First-principles data

AuGeTe in No. 31 was studied in r²SCAN+D4, where its compression modulus equals 35 GPa.
Sr$_3$Ga$_2$O$_6$ in No. 1 was studied in TASK, where its excess of the minimum direct energy gap over E$_g$ (DFT, TASK functional) equals 0.00 eV.
Within r2SCAN meta-GGA, SrPdGa$_3$ in No. 63 (face: (0 1 0)) is found to have a surface energy γ of the (010) face with its energetically favored termination of 0.81 J/m² and a work function of the most stable (010) termination of 2.22 eV.
BaMg$_3$Ga in No. 107 was studied in r2SCAN meta-GGA, where its volumetric mass density equals 3.24 g/cm³, its E$_{hull}$ (compound itself excluded from the hull) equals 53 meV/atom, its cohesive energy equals 2.19 eV per atom and its DOS at E$_F$ equals 0.54 per eV per atom.
rhombohedral TcGa31Sb8As24 in R3m, no. 160 was studied in r²SCANh, where its volumetric mass density equals 5.43 g/cm³ and its E$_{hull}$ (compound itself excluded from the hull) equals 58 meV/atom.
Ba$_{15}$Hf$_{16}$GeO$_{48}$ in No. 160 was studied in DFT (PBEsol), where its compression modulus equals 162 GPa.
Na$_3$LuF$_6$ in No. 146 was studied in r2SCAN meta-GGA, where its electronic part of the relative permittivity at the r²SCAN level equals 1.92.
Y$_2$Rh$_2$Si in No. 71 was studied in r2SCAN meta-GGA, where its cell volume per atom equals 20 Å³ per atom.
K$_8$Li$_8$Pb$_7$RhF$_{48}$ in No. 5 was studied in PBE0, where its calculated band gap equals 3.3 eV.
Within PBEsol against the same mixture relaxed again, A15 Nb$_3$Ga (compare: mixture) is found to have a formation energy with respect to competing phases (PBEsol) of 44 meV/atom.
Within r²SCAN+rVV10, chalcopyrite ZnSiSb$_2$ (remark: with spin-orbit coupling) is found to have an E$_{hull}$ (compound itself excluded from the hull) of 41 meV/atom.
The (11$\bar{2}$0) surface of ErBiO$_3$ in No. 161 was studied in r2SCAN meta-GGA (remark: perhaps lowered by a distortion), where its γ$_{surf}$ equals 0.9 J/m².
Within r2SCAN meta-GGA, GdIr$_3$B$_2$ in No. 191 (remark: the magnetic order is undecided) is found to have a largest atom-resolved magnetic moment of 7.18 μ_B, a μ_0M_s of 0.00 T, a magnitude of the spin polarization at the Fermi level of 0.00 % and an energy of the lowest non-ferromagnetic order relative to the ferromagnetic state of -3 meV per magnetic atom.
Within r2SCAN meta-GGA, Lu$_2$Ag$_2$Sn in No. 127 is found to have a volumetric mass density of 10.14 g/cm³, an E$_{hull}$ (compound itself excluded from the hull) of 87 meV/atom, a cohesive energy of 3.94 eV per atom and a DOS at E$_F$ of 0.35 per eV per atom.
Within r²SCAN+U+rVV10, the (110) surface of trirutile MgSb$_2$O$_6$ is found to have a depth of the conduction band minimum below the vacuum level in semilocal DFT of 6.24 eV and an ionization energy (IE) calculated with a semilocal XC functional of 8.41 eV.
Zn at an interstitial site in ScAl$_3$N$_4$ in No. 8 was studied in the study of a defect (r²SCAN, against HSE06's band edges), where its formation energy of the defect with the Fermi level at mid-gap, under growth conditions that favour it equals 3.67 eV and its formation energy of the interstitial with the Fermi level at midgap, referenced to the pure element equals 3.67 eV.
CrNbS$_5$ in No. 11 was studied in r²SCAN+rVV10, where its ΔE$_f$ equals -0.9 eV per atom.
The (101) surface of Ta2Ga in I4/mcm was studied in r2SCAN meta-GGA, where its γ$_{surf}$ equals 2.6 J/m².
Ca3TeO6 in P21/c was studied in vdW-DF-cx, where its calculated band gap equals 3.5 eV.
Within r2SCAN meta-GGA, VCr$_2$AlB$_4$ in No. 47 (non-spin-polarized) is found to have a shear elastic modulus of 214 GPa and a Young's modulus E of 505 GPa.
Within r2SCAN meta-GGA, the (110) surface of Al$_2$MoO$_6$ in No. 136 is found to have a VBM depth below vacuum of 7.5 eV.
Ga$_4$Al$_2$O$_9$ in No. 165 was studied in r2SCAN meta-GGA, where its cell volume per atom equals 9 Å³ per atom.
The (103) surface of WGe$_2$ in No. 62 was studied in r2SCAN meta-GGA, where its γ$_{surf}$ equals 1.8 J/m².
AgCuZnSnTe$_4$ in No. 82 was studied in HSE06 hybrid DFT, where its magnetization M equals 0.0 Bohr magnetons per atom.
Within r2SCAN meta-GGA, the (0001) surface of Re$_3$Co in No. 194 (remark: on (0001), C next to Re, O to Co and Re) is found to have an E$_{FS}$(CO$_2$ dissociation, adjacent fragments, r²SCAN) of -2.21 eV.
The (331) surface of Cd2V2O7 in Fd-3m was studied in r2SCAN meta-GGA (remark: perhaps lowered by a distortion), where its γ$_{surf}$ equals 0.9 J/m².
Ge at an interstitial site in Cd$_5$ZnO$_6$ in No. 12 was studied in the study of a defect (r²SCAN, against HSE06's band edges), where its formation energy of the defect with the Fermi level at mid-gap, under growth conditions that favour it equals -1.26 eV and its formation energy of the interstitial with the Fermi level at midgap, referenced to the pure element equals -2.19 eV.
ScAu$_2$In in No. 225 was studied in r2SCAN meta-GGA, where its volumetric mass density equals 12.02 g/cm³, its E$_{hull}$ (compound itself excluded from the hull) equals 17 meV/atom, its cohesive energy equals 4.00 eV per atom and its DOS at E$_F$ equals 0.43 per eV per atom.
Experimentally, Ag2HgSnS4 (Pmn21) has a band gap of 1.32 eV (wurtzite-stannite). Within r²SCAN+rVV10, wurtzite-stannite Ag$_2$HgSnS$_4$ is found to have a calculated minimum vertical gap between the valence and conduction bands of 0.35 eV.
Sr3CdO4 in Pm-3m was studied in HSE06 hybrid DFT, where its calculated band gap equals 1.9 eV.
Within r2SCAN meta-GGA, the (4$\bar{1}$$\bar{3}$2) surface of Ba$_{12}$SrAu$_7$ in No. 148 is found to have a γ$_{surf}$ of 0.4 J/m².
Within r2SCAN meta-GGA, AgZn$_2$O(BO$_3$) in No. 14 is found to have a shear elastic modulus of 24 GPa and a Young's modulus E of 66 GPa.